DFT results

With HSE06 with spin–orbit coupling, we obtain for conduction-band electrons in orthorhombic Sr4RhTaO8 (space group Cmmm, No. 65) a Seebeck coefficient at 600 K (doping 1e+18 per cm³) of -571 μV/K, a Seebeck coefficient at 600 K (doping 1e+19 per cm³) of -373 μV/K, a Seebeck coefficient at 600 K (doping 1e+20 per cm³) of -176 μV/K and a Seebeck coefficient at 600 K (doping 1e+21 per cm³) of -55 μV/K.
Calculations on conduction-band electrons in tetragonal BaPd2As2 (space group P4/mmm, No. 123) with r2SCAN with spin–orbit coupling (remark: The undoped crystal's own electrons and holes change the coefficient by 10 μV/K or more up to 10²¹ per cm³ at 300 K, up to 10²¹ at 600 K and up to 10²¹ at 900 K, and the second set's often at heavier doping and lower temperature too. Those values hang on the overlap, and on giving electrons and holes the same relaxation time. r2SCAN can close a real gap) yield a Seebeck coefficient at 600 K (doping 1e+18 per cm³) of -12 μV/K, a Seebeck coefficient at 600 K (doping 1e+19 per cm³) of -12 μV/K, a Seebeck coefficient at 600 K (doping 1e+20 per cm³) of -12 μV/K and a Seebeck coefficient at 600 K (doping 1e+21 per cm³) of -7 μV/K.
With r2SCAN with spin–orbit coupling, we obtain for electrons in Cu2SnO3 (space group Imm2) (remark: The undoped crystal's own electrons and holes change the coefficient by 10 μV/K or more up to 10²¹ per cm³ at 300 K, up to 10²¹ at 600 K and up to 10²¹ at 900 K, and the second set's often at heavier doping and lower temperature too. Those values hang on the overlap, and on giving electrons and holes the same relaxation time. r2SCAN can close a real gap. HSE06 gives these bands no gap) a Seebeck coefficient at 600 K (doping 1e+18 per cm³) of -15 μV/K, a Seebeck coefficient at 600 K (doping 1e+19 per cm³) of -16 μV/K, a Seebeck coefficient at 600 K (doping 1e+20 per cm³) of -22 μV/K and a Seebeck coefficient at 600 K (doping 1e+21 per cm³) of -65 μV/K.
Calculations on hole carriers in monoclinic lithium tetrabromogallate (space group P2_1/c, No. 14) with HSE06 with spin–orbit coupling yield a Seebeck coefficient at 600 K (doping 1e+18 per cm³) of 712 μV/K, a Seebeck coefficient at 600 K (doping 1e+19 per cm³) of 514 μV/K, a Seebeck coefficient at 600 K (doping 1e+20 per cm³) of 318 μV/K and a Seebeck coefficient at 600 K (doping 1e+21 per cm³) of 135 μV/K.
With HSE06 with spin–orbit coupling, we obtain for holes in GeF2 (space group Pnma) a Seebeck coefficient at 600 K (doping 1e+18 per cm³) of 775 μV/K, a Seebeck coefficient at 600 K (doping 1e+19 per cm³) of 577 μV/K, a Seebeck coefficient at 600 K (doping 1e+20 per cm³) of 381 μV/K and a Seebeck coefficient at 600 K (doping 1e+21 per cm³) of 201 μV/K.
With HSE06 with spin–orbit coupling, we obtain for hole carriers in tetragonal Ag2MgSiTe4 (space group I-42m, No. 121) a Seebeck coefficient at 600 K (doping 1e+18 per cm³) of 550 μV/K, a Seebeck coefficient at 600 K (doping 1e+19 per cm³) of 358 μV/K, a Seebeck coefficient at 600 K (doping 1e+20 per cm³) of 195 μV/K and a Seebeck coefficient at 600 K (doping 1e+21 per cm³) of 90 μV/K.
With r2SCAN with spin–orbit coupling, we obtain for hole carriers in orthorhombic aluminum niobate (space group Pbcn, No. 60) a Seebeck coefficient at 600 K (doping 1e+18 per cm³) of 741 μV/K, a Seebeck coefficient at 600 K (doping 1e+19 per cm³) of 543 μV/K, a Seebeck coefficient at 600 K (doping 1e+20 per cm³) of 348 μV/K and a Seebeck coefficient at 600 K (doping 1e+21 per cm³) of 172 μV/K.
With r2SCAN with spin–orbit coupling, we obtain for hole carriers in monoclinic Ag2HgGeSe3S (space group Cm, No. 8) (remark: The undoped crystal's own electrons and holes change the coefficient by 10 μV/K or more up to 10¹⁹ per cm³ at 600 K and up to 10²⁰ at 900 K, and the second set's often at heavier doping and lower temperature too. Those values, of which some even have their sign reversed, hang on the gap, and on giving electrons and holes the same relaxation time. r2SCAN usually makes a gap too narrow. HSE06 gives these bands a gap of 0.82 eV) a Seebeck coefficient at 600 K (doping 1e+18 per cm³) of -43 μV/K, a Seebeck coefficient at 600 K (doping 1e+19 per cm³) of 404 μV/K, a Seebeck coefficient at 600 K (doping 1e+20 per cm³) of 264 μV/K and a Seebeck coefficient at 600 K (doping 1e+21 per cm³) of 125 μV/K.
Calculations on hole carriers in monoclinic ordered In0.5GaAl0.5S3 (space group C2/c, No. 15) with r2SCAN with spin–orbit coupling yield a Seebeck coefficient at 600 K (doping 1e+18 per cm³) of 735 μV/K, a Seebeck coefficient at 600 K (doping 1e+19 per cm³) of 537 μV/K, a Seebeck coefficient at 600 K (doping 1e+20 per cm³) of 339 μV/K and a Seebeck coefficient at 600 K (doping 1e+21 per cm³) of 140 μV/K.
With HSE06 with spin–orbit coupling, we obtain for hole carriers in triclinic arsenic oxytrifluoride (space group P1, No. 1) a Seebeck coefficient at 600 K (doping 1e+18 per cm³) of 765 μV/K, a Seebeck coefficient at 600 K (doping 1e+19 per cm³) of 567 μV/K, a Seebeck coefficient at 600 K (doping 1e+20 per cm³) of 369 μV/K and a Seebeck coefficient at 600 K (doping 1e+21 per cm³) of 173 μV/K.
With HSE06 with spin–orbit coupling, we obtain for electrons in Ag2HgSiTe4 (space group I-42m) a Seebeck coefficient at 600 K (doping 1e+18 per cm³) of -319 μV/K, a Seebeck coefficient at 600 K (doping 1e+19 per cm³) of -185 μV/K and a Seebeck coefficient at 600 K (doping 1e+20 per cm³) of -100 μV/K.
With r2SCAN with spin–orbit coupling, we obtain for hole carriers in orthorhombic SrAg2GeSe4 (space group I222, No. 23) (remark: The undoped crystal's own electrons and holes change the coefficient by 10 μV/K or more up to 10¹⁹ per cm³ at 600 K and up to 10¹⁹ at 900 K, and the second set's often at heavier doping and lower temperature too. Those values hang on the gap, and on giving electrons and holes the same relaxation time. r2SCAN usually makes a gap too narrow. HSE06 gives these bands a gap of 0.73 eV) a Seebeck coefficient at 600 K (doping 1e+18 per cm³) of 100 μV/K, a Seebeck coefficient at 600 K (doping 1e+19 per cm³) of 249 μV/K and a Seebeck coefficient at 600 K (doping 1e+20 per cm³) of 105 μV/K.